First-principles data

At the GGA-PBEsol level, a Hf_{Zr} center in Sc₃Zr [P6̄m2, no. 187] (site fraction 1/9) shows an energy of substitution of 0.02 eV.
At the HSE level, a Ni_{Rh} center in RhSi₂ [C2/m, no. 12] (site fraction 1/12) shows an energy of substitution of 0.78 eV.
At the r²SCAN+SOC level, a neutral Hᵢ center in Ta₂NbMoB₄ [Amm2, no. 38] (24-atom supercell, elemental reference states) shows an E_f of 0.91 eV.
According to optB86b-vdW, the (100) surface of BaPd2Sb2 [P4/nmm] (9.4 Å film) has a density of states N(E) averaged over approximately E_F ± 0.2 eV of 0.560 states/eV per atom.
At the r²SCAN level, a H_{O} center (next to 2 Cu) in distrontium cuprate [Immm, no. 71] (dopant: H, 6.67%) shows a cell length a of 3.513 angstrom, a unit-cell parameter b of 3.903 angstrom, a c of 12.64 angstrom, a doped-site bond distance d_avg, averaged over the 2 nearest neighbours of 1.858 angstrom and a change in cell volume per atom of -0.140 %.
According to HSE, a Bi_{Sn} center (site 1 of 4) in Sn₂Ge₃ [Cm, no. 8] (site fraction 1/12) has a density of states N(E) averaged over approximately E_F ± 0.4 eV of 0.133 states/eV per atom.
According to GGA-PBEsol, an As_{Se} center (5-fold site) in Ba₂Se₃ [I4₁md, no. 109] (site fraction 1/18) (remark: doubtful: it relaxed to a cell whose proportions differ from the given one's by over 8%) has an energy of substitution of 1.58 eV.
At the PET-MAD-S 1.6 (machine-learned potential) level, Hf₂Ti₅N₇ [R3̄m, no. 166] shows a modulus of rigidity (Hill average) of 148.3 GPa, an aggregate Young's modulus Y (VRH) of 370.5 GPa, an elastic stiffness constant C11 of 429.0 GPa, an elastic stiffness constant C12 of 134.1 GPa, an elastic stiffness constant C13 of 172.6 GPa and an elastic stiffness constant C33 of 399.0 GPa.